{"compound": "RbAuBr₄", "space_group": "P2₁/c", "system": "small hole polaron", "method": "r2SCAN+rVV10", "polaron self-trapping energy [eV]": 0.26, "Et − Ev [eV]": 0.88, "strain energy of the distorted lattice [eV]": 0.62, "activation energy for hopping [eV]": 0.07}
{"compound": "MgCd₂Se₂S", "space_group": "Cmc2₁", "system": "magnesium-site chromium", "method": "r2SCAN+rVV10 with HSE06 band edges", "zero-phonon transition energy for electron capture by the q = +1 defect [eV]": 1.26, "Franck–Condon shift for electron capture at charge +1 [eV]": 0.35, "average phonon energy for electron capture in charge state +1 [meV]": 27, "lower bound on the HR factor for electron capture at charge +1": 12.8, "classical activation energy for non-radiative electron capture by a centre of charge +1 [eV]": 0.61, "emission maximum assuming radiative electron capture by a center of charge +1 [eV]": 0.92}
{"compound": "(100)-oriented L21 Fe₂VSi surface", "system": "outermost layer half a layer of Fe, subsurface VSi", "method": "DFT-r2SCAN", "m_loc of the uppermost Fe sites [μB]": 2.69}
{"compound": "BaAgScSe₃", "space_group": "P2₁/m", "system": "scandium-site magnesium, under the most favorable growth conditions for the defect", "method": "r2SCAN+rVV10 with HSE06 band edges", "formation energy with the Fermi level at midgap [eV]": 0.03}
{"compound": "(013)-oriented BiGe₄Te₅ surface", "space_group": "Immm", "system": "outermost layer half a layer of Te, subsurface Ge", "method": "r2SCAN+rVV10", "direction-averaged surface stress (tensile positive) [N/m]": 0.1}
{"compound": "(101̄4)-oriented MnHfO₃ surface", "space_group": "R3̄", "system": "outermost layer O, subsurface 2 O", "method": "r2SCAN+U", "occupied surface-state level above the bulk VBM [eV]": 0.19, "bulk CBM minus lowest unoccupied surface-state energy [eV]": 0.47, "direction-averaged surface stress (tensile positive) [N/m]": 1.9}
{"compound": "CaGa₂P₂", "space_group": "P6₃/mmc", "system": "phosphorus-site carbon", "method": "DFT-HSE06", "(−1/0) charge transition level above the VBM [eV]": 0.01, "(−1/0) charge transition level below the CBM [eV]": 0.75}
{"compound": "(101)-oriented Ca₂Cu₆P₅ surface", "space_group": "I4/mmm", "system": "outermost layer Cu, subsurface P, P, Cu and Ca", "method": "DFT-r2SCAN", "surface energy [J m-2]": 1.0}
{"compound": "(100)-oriented Sc₃ZnO surface", "space_group": "Pm3̄m", "system": "outermost layer ScZn, subsurface Sc₂O", "method": "DFT-r2SCAN", "work function φ [eV]": 3.1}
{"compound": "4H-SiC", "space_group": "P63mc", "system": "B on Si's site next to a vacancy of Si", "method": "DFT-HSE06", "remark": "B_Si–v_Si(-4) may not be converged; B_Si–v_Si can rearrange into a lower defect; v_Si can rearrange into a lower defect", "E_bind (positive = bound) for B_Si⁻¹ + v_Si⁻³ ⇌ (B_Si-v_Si)⁻⁴ [eV]": -0.85}
{"compound": "(010)-oriented Mg₈IrAu₂ surface", "space_group": "C2/m", "system": "outermost layer Mg₈IrAu₂, subsurface Mg₈IrAu₂", "method": "DFT-r2SCAN", "direction-averaged surface stress (tensile positive) [N/m]": 1.1}
{"compound": "HfO₂", "space_group": "Pca2₁", "system": "zirconium–lanthanum complex (Zr_Hf–La_Hf)", "method": "DFT-r2SCAN", "remark": "the host may rearrange around La_Hf–Zr_Hf(+2); the host may rearrange around La_Hf(+2)", "E_bind (positive = bound) for La_Hf⁺² + Zr_Hf⁰ ⇌ (La_Hf-Zr_Hf)⁺² [eV]": -0.04}